{"formula": "PdAs2", "sg": "Pa-3, no. 205", "case": "(100) slab", "xc": "RPBE", "remark": "on (100), nearest to As", "RPBE energy barrier for dissociative chemisorption of O2(g) [eV]": 0.10, "RPBE dissociative adsorption energy of O2 (adjacent fragments) [eV]": -1.90}
{"formula": "Ti2TaCN2", "sg": "Pmmn, no. 59", "xc": "DFT-r2SCAN", "density ρ [g/cm^3]": 8.69, "signed distance to the hull of all other phases (positive above) [meV per atom]": 46, "cohesive energy [eV per atom]": 7.23, "density of states at the Fermi energy [per eV per atom]": 0.35}